First-principles data

MACE-MPA-0 (machine-learned potential) predicts that Cu2SnGeO6 (Pmm2, No. 25) (remark: doubtful: it includes the strain energy of another functional's geometry) has an enthalpy of formation of -1.21 eV atom⁻¹. LDA predicts that Ag2SnSeTe2 (Cmc21, No. 36) (remark: doubtful: it includes the strain energy of another functional's geometry) has an enthalpy of formation of -0.05 eV atom⁻¹.